DFT results

With r2SCAN, we obtain for the Cu adatom on Al/Cu-terminated C2/m CuAl(20-1) (top atoms shifted to the lowest form found in the cut's own cell, cell with β = 125°) (remark: not checked against measurements; this form of the face wouldn't be stable in equilibrium) an effective formation energy (against the bulk, stoichiometric crystal at 300 °C) of 0.76 eV.

Calculations on a surface Si vacancy on Si-terminated CaSi₂(0001) (R-3m phase) (unreconstructed, termination with the lowest surface energy) with PBEsol (remark: not checked against measurements; this ideal face wouldn't be stable in equilibrium) yield an effective formation energy (against the bulk, stoichiometric crystal at 300 °C) of 1.14 eV.

Calculations on the Si adatom on Si/Ti-terminated C54 TiSi2(100) (ideal cut, with a the shortest axis and c the longest) with RPBE (remark: not checked against measurements; this ideal face wouldn't be stable in equilibrium) yield an effective formation energy (against the bulk, stoichiometric crystal at 300 °C) of -1.22 eV.

With RPBE, we obtain for a La monovacancy (V_La) in lanthanum disilicide (#141) (remark: the same calculation in r2SCAN missed its lab check on diffusion in compounds) an effective formation energy (stoichiometric crystal at 300 °C) of 0.72 eV.

Calculations on interstitial Al in Al2Lu (Fd-3m) with RPBE (remark: not checked against measurements) yield an effective formation energy (stoichiometric crystal at 300 °C) of 3.75 eV.

With r2SCAN, we obtain for the Ni adatom on Ni-terminated δ-Ni2Si(100) (unreconstructed, termination with the lowest surface energy) (remark: not checked against measurements) an effective formation energy (against the bulk, stoichiometric crystal at 300 °C) of 0.39 eV.

Calculations on a surface La vacancy on La-terminated Al₂La(100) (C15 structure) (unreconstructed, termination with the lowest surface energy) with RPBE (remark: not checked against measurements; uses lower magnetic states in which it wasn't relaxed; this ideal face wouldn't be stable in equilibrium) yield an effective formation energy (against the bulk, stoichiometric crystal at 300 °C) of 0.08 eV.

With PBEsol, we obtain for Si–vacancy pair on the Mo sublattice in pentamolybdenum trisilicide (#140) (remark: the same calculation in r2SCAN missed its lab check on diffusion in compounds) an effective formation energy (stoichiometric crystal at 300 °C) of 2.73 eV.

With r2SCAN, we obtain for Cu-Al divacancy in Cu3Al (Pmmn) (with the a axis shorter than b) (remark: this method missed its lab check on diffusion in compounds; its lowest form is 2 × Cu vacancy plus Cu on Al's site) an effective formation energy (stoichiometric crystal at 300 °C) of 2.31 eV.

With RPBE, we obtain for a Si interstitial (Siᵢ) in trinickel silicide (#221) (remark: not checked against measurements; its lowest form is Si on Ni's site plus Ni interstitial; uses lower magnetic states in which it wasn't relaxed) an effective formation energy (stoichiometric crystal at 300 °C) of 3.58 eV and a binding energy (positive if they attract) (Si on Ni's site and Ni interstitial) of 0.51 eV.

With r2SCAN, we obtain for Al–vacancy pair on the Pd sublattice in PdAl (#198) (remark: this method missed its lab check on diffusion in compounds) an effective formation energy (stoichiometric crystal at 300 °C) of 3.13 eV.

With PBEsol, we obtain for complex of one Al atom on an V site and one V vacancy in vanadium trialuminide (#139) (Strukturbericht D0_22) (remark: the same calculation in r2SCAN missed its lab check on diffusion in compounds; uses lower magnetic states in which it wasn't relaxed) an effective formation energy (stoichiometric crystal at 300 °C) of 3.07 eV.

With PBEsol, we obtain for Ru–vacancy pair on the Si sublattice in ruthenium monosilicide (#221) (remark: the same calculation in r2SCAN missed its lab check on diffusion in compounds) an effective formation energy (stoichiometric crystal at 300 °C) of 5.00 eV.

With r2SCAN, we obtain for the Sc monovacancy on the mixed Al–Sc termination of L1_2-type Al₃Sc(111) (unreconstructed surface) (remark: not checked against measurements) an effective formation energy (against the bulk, stoichiometric crystal at 300 °C) of 1.45 eV.

Calculations on the Al vacancy on Al/Cu-terminated θ-CuAl2(101) (surface reconstructed within the as-cleaved cell, lowest-energy structure found) with r2SCAN (remark: not checked against measurements; its lowest form is Al vacancy plus Al on Cu's site plus Cu on Al's site; this form of the face wouldn't be stable in equilibrium) yield an effective formation energy (against the bulk, stoichiometric crystal at 300 °C) of 0.06 eV.

With PBEsol, we obtain for a Ni monovacancy (V_Ni) in Ni₂Al₃ (#164) (remark: the same calculation in r2SCAN missed its lab check on diffusion in compounds) an effective formation energy (stoichiometric crystal at 300 °C) of 0.71 eV.